{"formula": "XeF2 adsorbed on amorphous Al2O3 with 7.2 OH per nm²", "case": "coverage 0.90 per nm², reacted: split into Xe (unbound) and 2 × F (on Al), 2 Xe-F bonds opened", "xc": "RPBE-D3//r²SCAN+rVV10", "remark": "not checked against measurements; one small patch, and a learned potential made the glass; the surface is metastable, as it has a lower form; other products may be lower", "reactive chemisorption energy, gas-phase reference (negative = exothermic) [eV]": -1.69}
{"formula": "zirconium ruthenium silicide ZrRuSi", "sg": "P-62m", "case": "r²SCAN geometry", "xc": "PBEsol + Boltzmann transport with a constant mean free path", "remark": "the same calculation in r2SCAN missed its lab check; so anisotropic that a polycrystal's value can lie far from the mean", "ordinary Hall coefficient for B ∥ a and ω_cτ ≪ 1 at 295 K (R_H < 0 for electrons) [×10⁻¹⁰ m³/C]": -3.23, "low-field ordinary Hall coefficient R_H at 295 K for B ∥ c [×10⁻¹⁰ m³/C]": -1.82, "ordinary Hall coefficient R_0 in the weak-field limit at 295 K, averaged over directions (negative for electron-like carriers) [×10⁻¹⁰ m³/C]": -2.76}
{"formula": "amorphous InGaZnO4 of low density (4.75 g/cm³)", "case": "O atom (neighbours Ga at 1.86 Å (which has 4 O), Zn at 1.99 Å (4 O), In at 2.13 Å (5 O); 1.7 Å from the defect) at an O vacancy (charge +2; the missing O was bonded to 1 In, 1 Ga and 1 Zn; nearest metals Zn at 2.0 Å, In at 2.3 Å, Ga at 2.9 Å, Zn at 3.2 Å and Ga at 3.3 Å)", "xc": "DFT-r2SCAN", "remark": "such values missed their lab check; a learned potential made the glass", "oxygen-17 quadrupolar coupling C_Q [MHz]": 5.65, "η (EFG)": 0.49}
{"formula": "MoO adsorbed on Si-terminated hexagonal MoSi2(10-11)", "xc": "r²SCAN+rVV10//rev-vdW-DF2", "remark": "the same calculation in rev-vdW-DF2 missed its lab check", "E_form (ref. Mo(s), H2O(g), H2(g)) [eV]": -0.37}
{"formula": "2H-WS2", "sg": "P63/mmc", "case": "Y on W's site", "xc": "DD-RSH-CAM + a hydrogenic model with r²SCAN's band mass", "remark": "the carriers may be the host's own; this method missed its lab check", "trap level E_t − E_v (0/-1) [eV]": 0.09, "trap depth E_c − E_t (0/-1) [eV]": 1.52}
{"formula": "zinc-blende AlAs", "sg": "F-43m", "case": "W on Al's site, charge +1, 2 unpaired electrons, no free-carrier scattering, 1e20 defects/cm³, 300 K, relaxation-time approximation", "xc": "r²SCAN + T-matrix and Boltzmann transport", "remark": "this method missed its lab check on dopants that give free carriers; the defect's scattering is probably a little low; leaves out scattering by the defect's spin or reorientation", "50% accumulation frequency of the lattice thermal conductivity [THz]": 2.4, "mean free path below which phonons carry 50% of the heat [nm]": 88}
{"formula": "amorphous SiO2 with 4.1 OH per nm²", "case": "reaction [C4H12NSi]* + Ru(chd)(CO)3 → [C4H12NSi]Ru(chd)(CO)2* + CO (Ru(chd)(CO)3 = tricarbonyl(1,3-cyclohexadiene)ruthenium) at a full inhibitor layer of bis(dimethylamino)dimethylsilane (bound by SiMe2(NMe2)2 + H* → SiC4H12N* + C2H7N; 2.1 per nm²), 1.45 nm² cell, gas at 10 Pa", "xc": "transition-state theory on rev-vdW-DF2//r²SCAN+rVV10", "remark": "not checked against measurements; an unconfirmed saddle; one patch of a glass that a learned potential made; the slab has a lower form; with estimated vibrations", "Arrhenius activation energy at 250 °C, relative to the adsorbed state [eV]": 1.93, "log10 of the forward rate constant from the adsorbed state (s⁻¹) at 250 °C": -4.7, "common logarithm of the rate coefficient for the reverse process (per second) at 250 °C": 7.9, "log10 of the reactive sticking probability at 250 °C": -17.2}
{"formula": "monoclinic (P21/c) Hf0.5Zr0.5O2 with Gd on 6.25% of the cation sites and compensating vacancies on 1.56% of the O sites", "case": "clamped to the polar phase's (001) plane at -1% biaxial strain, in its own lowest orientation, one quasi-random Hf15Zr15Gd2O63 cell", "xc": "DFT-PBEsol", "remark": "not checked against measurements", "mean static dielectric constant at fixed strain": 18.6, "clamped out-of-plane static dielectric constant with the long axis normal to the film and the 2-fold axis in-plane": 16.0, "tr(ε_∞)/3": 5.07, "lowest principal low-frequency permittivity at constant strain, electronic plus ionic": 15.7, "intermediate principal low-frequency dielectric constant at constant strain, ionic plus electronic": 19.6, "highest principal component of the static clamped-strain permittivity": 20.4}